formula & system & functional & remark & total (electronic + ionic) dielectric constant along a & zero-frequency dielectric constant for E ∥ b & static relative permittivity along the c axis \\
\hline
Ruddlesden-Popper Sr5Zr4O13 & stress-free, space group Cmc21, the ideal Ruddlesden-Popper cell's axes a ≤ b, single domain at 0 K and fixed strain & LDA & not checked against measurements & 30.3 & 30.3 & 23.0 \\